Simulation summary

Within rev-vdW-DF2, chlorine incorporated on the selenium sublattice (Cl_Se) (site 3 of 4) in Mo3 Nb1 Se8 (Pmm2) (1 in 16) is found to have an electronic density of states near the Fermi level (within about 0.4 eV) of 0.402 states/eV per atom. Within PBE+D3(BJ), a neutral nitrogen-on-arsenic antisite defect (N_As) in Al1 As2 Ga3 N2 (Cmm2) (32-atom cell) is found to have an electronic density of states near the Fermi level (within about 0.4 eV) of 0.099 states/eV per atom.